intermetallic CaPdIn5 [P4/mmm, No. 123], neutral Ca vacancy, 28-atom supercell, elemental reference states by hybrid DFT (HSE06) (remark: doubtful: it includes the strain energy of another functional's geometry) → E_f 1.88 eV
Pd6Ge2S [P31m], neutral Pd vacancy (4-fold site), 27-atom cell, from the pure elements by PET-OMat-S (machine-learned potential) → E_f 0.70 eV
InGa5P6 [Pmm2], neutral P vacancy (site 1 of 4), 24-atom cell, from the pure elements by DFT-PBEsol (remark: doubtful) → E_f 3.37 eV
Ba6GaSb2 [P31m], neutral Ga interstitial, 27-atom cell, from the pure elements by DFT (r2SCAN) → E_f -0.81 eV
Sc4In2AlN7 [Imm2], neutral Al-on-In antisite (site 1 of 2), 28-atom cell, from the pure elements by optB88-vdW (remark: doubtful: it includes the strain energy of another functional's geometry) → E_f -3.34 eV
hcp metallic rhodium, neutral Rh vacancy, 36-atom supercell, elemental reference states by DFT-PBEsol → E_f 1.72 eV; vs measured: Rh (Fm-3m): vacancy formation energy = 1.9 eV (from non-linear high-temperature specific heat, modulation calorimetry)
Ba2AuO2Cl [R-3m, No. 166], neutral Au vacancy, 42-atom supercell, elemental reference states by DFT (LDA) (remark: doubtful: it includes the strain energy of another functional's geometry) → E_f 1.85 eV
Y2Pt3PdGa2 [P3m1], neutral Y-on-Pt antisite (next to 3 Ga, 1 Pd, 3 Pt and 4 Y), 32-atom cell, from the pure elements by SCAN+rVV10 (remark: doubtful: it includes the strain energy of another functional's geometry) → E_f 1.76 eV